r2SCAN gives BaAu2Zn3 [#191] an avg. Bader vol. (Ba) of 26.1 Å3, an avg. Bader vol. (Au) of 24.0 Å3 and an avg. Bader vol. (Zn) of 17.0 Å3.
r2SCAN predicts that Ca2PdZn7 [P-4m2] has an incompressibility of 68 GPa.
HSE06 gives KVOCl4 [#5] a calculated band gap E_g of 2.56 eV.
r2SCAN predicts that ScTi4Co5 [#123] has a Sc-3d N(E_F) per eV per Sc atom of 0.35, a Ti-3d N(E_F) per eV per Ti atom of 0.68 and a Co-3d N(E_F) per eV per Co atom of 0.18.